Ta₃Si₂Ge₄ in C2, No. 5 was studied in DFT-PBEsol, where its mass per unit volume equals 10.71 g/cm³, its average nearest-neighbor distance equals 2.611 Å, its length of lattice vector a equals 4.879 Å, its lattice parameter b equals 8.468 Å, its cell length c equals 6.674 Å and its conventional unit-cell parameter β equals 90.09 deg.
Within PBE+D3(BJ), GeSiO₄ in Cmmm, No. 65 (under -1.5% of biaxial strain in the (001) plane ({001} on the underlying tetragonal axes)) is found to have a theoretical largest spacing between adjacent energy levels near the Fermi level of 3.315 eV and a theoretical HOMO-LUMO energy gap ΔEHL of 3.315 eV.
PdS₂ in Pbca, No. 61 was studied in revPBE, where its electronic density of states near the Fermi level (within about 0.4 eV) equals 0.217 states/eV per atom.
A neutral carbon-site vacancy (site 1 of 2) in GeSi₉C₂ in P1, No. 1 (24-atom cell) was studied in optB88-vdW, where its electronic density of states near the Fermi level (within about 0.4 eV) equals 0.139 states/eV per atom.
Within PET-OMat-S (machine-learned potential), an aluminum atom occupying a calcium lattice site in CaZnF₄ in Cmmm, No. 65 (1 in 4) is found to have a ΔE_sub of 2.89 eV.
Zn₃Al₂N₄ in C2/c, No. 15 was studied in DFT-r2SCAN, where its mean nearest-neighbour (NN) distance of zinc for a coordination number of 6 equals 2.512 Å.
An oxygen atom occupying a nitrogen lattice site (site 6 of 6) in Ta₃Mo₂CrN₆ in P3m1, No. 156 (16.7% O) was studied in DFT (LDA), where its electronic density of states near the Fermi level (within about 0.4 eV) equals 0.477 states/eV per atom.
Ga2TeSe in P-6m2 was studied in PET-OMat-S+D3(BJ) (machine-learned potential), where its E_f equals -0.41 eV per atom.
Ni2SiGe in Pmc21 was studied in PET-OMat-S (machine-learned potential), where its K0 equals 148 GPa.
The (100) surface of Fe₂SeTe in Pmmn, No. 59 (3.9 Å film) was studied in DFT (LDA), where its magnetic moment equals 0.49 Bohr magnetons per atom.
Within rev-vdW-DF2, the (001) surface of α-MgH2 in P42/mnm (6.0 Å film) (remark: doubtful: it includes the strain energy of another functional's geometry) is found to have a surface energy γ of 0.76 J/m².
MoNiSi in F-43m, No. 216 was studied in DFT-r2SCAN, where its magnetic moment equals 0.64 Bohr magnetons per atom.